Sn(NMe2)4 adsorbed on Ir(111), with a quarter layer of O in fcc hollows (2×2) (intact molecule, surface coverage 0.98 nm^-2) was studied in r2SCAN+rVV10 (remark: partly dissociated, with a bond stretched by over 18%), where its net Bader charge of the adsorbate equals 0.37 e and its Φ(with adsorbate) − Φ(without adsorbate) equals -1.39 eV.